DFT results

Task: estimate the HSE06 on r2SCAN+rVV10 geometries result for silicon-doped monoclinic HfO₂, S.G. P21/c, 6.25% cation-site doping, 3.12% of O sites vacant and uncompensated (fully relaxed Hf₃₀Si₂O₆₂ supercell, one special quasi-random structure) (remark: not checked against measurements).
Answer: HOMO offset relative to the polar orthorhombic Pca2_1 phase, with levels aligned at the anions -1.18 eV and ΔEC relative to the polar Pca21 phase (aligned at the anions) -0.33 eV

Q: What does HSE06 on r2SCAN geometries give for an In atom (neighbours O at 2.07, 2.12, 2.16, 2.26, 2.29 and 2.52 Å; nearest metal Ga at 2.90 Å; 4.47 Å from the defect) at an O vacancy (charge +1; the missing O was bonded to 3 Ga; nearest metals Ga at 1.6 Å, Ga at 1.8 Å, Ga at 2.1 Å, Ga at 3.2 Å and Ga at 3.9 Å) in amorphous In-Ga-O with In:Ga = 1:5 (remark: not checked against measurements; a learned potential made the glass; this method's Ga and In couplings were 30 to 70% too small in two measured radicals; the isotropic part lacks core polarization; this form is never the stable one in HSE06)?
A: The ¹¹⁵In isotropic hyperfine coupling constant is 35.1 MHz, the principal hyperfine parameter Aii of ¹¹⁵In (smallest in magnitude) is 33.1 MHz, the ¹¹⁵In A-tensor principal value (middle by absolute value) is 33.7 MHz and the strongest principal hyperfine coupling to the indium-115 nucleus is 38.6 MHz.